InGaZnO$_4$ (amorphous), O atom (bonded to 2 In and 1 Zn; 3.92 Å from the defect) at interstitial H (charge +1; as a hydroxyl; nearest metals In at 2.5 Å, In at 2.7 Å, Ga at 2.7 Å, Ga at 2.9 Å and In at 3.1 Å) by HSE06 on r2SCAN geometries (remark: such values missed their lab check; a learned potential made the glass) → ¹⁷O quadrupole coupling C_Q (eQV_zz/h) 5.82 MHz